Calculated properties

Ti2WMoSe8 in Imm2, arsenic at the selenium position (site 3 of 4), 1-in-16 replacement by r2SCAN+D3(BJ) → substitution energy 1.9 eV
(11-20)-oriented PbSb2O6-type manganese(II) antimonate surface, 5.2 Å thick layer by DFT-HSE06 (remark: doubtful: the cell's symmetry or starting geometry may have kept it from a lower structure) → ionization potential 6.6 eV
In2GaP2As in Cm, neutral In vacancy (site 4 of 4), 36-atom cell by DFT-r2SCAN → mean outward shift of the defect site's first shell of neighbours -0.245 Å, largest shift of a host atom 0.401 Å
KNa2P in Pmmn, (010) surface, 9.6 Å film by r2SCAN+D3(BJ) → surface energy 0.5 J/m2
RhIn5 in Pmma, lead at the indium position (site 2 of 4), 1-in-20 replacement by DFT-PBEsol → substitution energy 0.1 eV
(110)-oriented V2MoMn surface in F-43m, 6.2 Å thick layer by WC (remark: doubtful: it includes the strain energy of another functional's geometry) → surface energy 3.3 J/m2
Sc6In2N in Fm-3m, (111) surface, 15.4 Å film by DFT-r2SCAN → mean distance to the nearest neighbour 2.414 Å, distance between the film's outermost nuclei 13.05 Å, shortest distance between two atoms 2.179 Å
BaCoTaO5 in C2/c, neutral vacant barium site, calculated in a cell of 32 atoms by DFT-HSE06 → calculated widest gap near the Fermi level 2.132 eV, calculated gap between filled and empty levels 2.132 eV, net spin moment of the cell 18 μB, largest spin moment on one atom 3.159 μB
La3Pt9ZnB2 in P-3m1, carbon at the boron position, 1-in-4 replacement by r2SCAN+SOC → density of states within about 0.4 eV of the Fermi level 0.241 states/eV per atom
MnNi2Al3, (110)-oriented slab, ≈8 Å thick, Al → In substitution at the outermost Al sites by DFT-PBEsol → work function 4.3 eV
CoPt3Ni3, (010)-oriented slab, thickness: approx. 7 Å, indexing: ordered cell, substitution: Ru for outermost Pt by BLYP → magnetic moment 0.8 μB/atom
Nb6CS7 in P1, closely spaced impurity pair by DFT-PBEsol (remark: doubtful: the reference from which the result counts may be unsound) → interaction energy of the pair (negative for attraction) -1.647 eV